[TASK] CaSr2P4(010) (Fdd2), thickness t = 8.6 Å: ionization energy = 3.0 eV
[HSE06 hybrid DFT] Y2S2Se(010) (Immm), thickness t = 10.7 Å: ionization energy = 6.3 eV
[HSEsol] gallium orthoniobate (GaNbO4) (I41md), (110) surface, thickness t = 4.6 Å: ionization energy = 9.1 eV
[r²SCAN+D3(BJ)] MoSSe (R3m), sheet, 2 layers thick (remark: doubtful): ionization energy = 4.8 eV
[r²SCAN+D3(BJ)-ATM] LaSeO3F (P21/m), (001) surface, 6.7 Å film: ionization energy = 6.1 eV
[rev-vdW-DF2] LaK3Br6(11-20) (R-3), thickness t = 16.5 Å: ionization energy = 6.3 eV
[r²SCAN+D3(BJ)] Bi2Sb4Se3Te6 (Cm), sheet, 2 layers thick (remark: doubtful): ionization energy = 5.1 eV
[HSE06 hybrid DFT] BiIn2IrO8(010) (Cmmm), thickness t = 10.4 Å (remark: not the ground state): ionization energy = 7.1 eV
[r²SCAN+rVV10] Pb3MgS2Se2(10-10) (R-3m), thickness t = 3.6 Å: ionization energy = 4.6 eV
[DFT-LDA] Sn3S2Se4, neutral Se-on-Sn antisite (next to 4 S and 2 Se) in a sheet, 27-atom cell: ionization energy = 6.2 eV
[HSE06 hybrid DFT] Ag2ThNa2Se4(001) (C2/m), thickness t = 20.8 Å: ionization energy = 4.4 eV
[PBEsol+D3(BJ)] Cs5HF4(110) (I4/m), thickness t = 6.7 Å: ionization energy = 3.0 eV
[HSE06 hybrid DFT] Ga5NAs4 (Imm2), (100) surface, 5.8 Å film: ionization energy = 5.5 eV
[WC] BaZrNb2O8 (P-3m1), (10-10) surface, 5.1 Å film: ionization energy = 6.1 eV
[r2SCAN meta-GGA] Cs3Te2Se2(110) (P-1), thickness t = 8.8 Å: ionization energy = 3.3 eV
[HSE06 hybrid DFT] GaCd2AgSe4(010) (Cm), thickness t = 10.4 Å: ionization energy = 6.0 eV